vdW-DF3-opt1 predicts that Bi<sub>Hf</sub> in rock-salt hafnium carbide [Fm-3m, no. 225] (on 1 of 16 sublattice sites) has a ΔE<sub>sub</sub> of 8.10 eV. hybrid DFT (HSE06) predicts that O<sub>N</sub> (site 2 of 3) in Sc<sub>4</sub>In<sub>3</sub>N<sub>7</sub> [R3, no. 146] (on 1 of 14 sublattice sites) has a calculated largest eigenvalue gap in the neighborhood of the Fermi level of 2.986 eV and a calculated energy gap between occupied and unoccupied states of 0.000 eV. hybrid DFT (HSE06) predicts that Ni substituting for Au in NaAuO2 [Cmcm] (1 in 8) has a calculated energy gap between occupied and unoccupied states of 2.211 eV, a total magnetization of the cell of 1 μ_B and a highest spin magnetic moment among all atomic sites of 0.831 μ_B. hybrid DFT (HSE06) gives V<sub>Pt</sub><sup>0</sup> (next to 1 S and 5 Te) in a sheet of Pt<sub>2</sub>STe<sub>3</sub> (36-atom supercell) a distance between the outermost atomic planes of 3.989 angstrom, a mean outward displacement of first-shell atoms from the defect site of -0.259 angstrom and a maximum host-atom displacement of 2.332 angstrom. PET-MAD-S 1.6 (machine-learned potential) gives Sn5SSe4 [C2/m] an atomic volume of 26.9 Å³ per atom. hybrid DFT (HSE06) predicts that Ag<sub>i</sub><sup>0</sup> in SrAgCuGe<sub>2</sub> [I-4m2, no. 119] (25-atom supercell) has a density of states within about 0.4 eV of the Fermi energy of 0.258 states/eV per atom. DFT (PBEsol) predicts that Ac<sub>2</sub>Cu<sub>2</sub>O<sub>2</sub>SeS [Imma, no. 74] has a hole effective mass m<sub>h</sub>* harmonically averaged over directions of 0.592 m_0 and an excess enthalpy over a mechanical mixture of P4/nmm AcCuOS and P4/nmm AcCuOSe of -0.883 meV per atom. DFT (PBEsol) gives the (10-10) surface of SrNi3Ge2 [P63/mmc] (3.5 Å film) a surface formation energy of 1.72 J m⁻².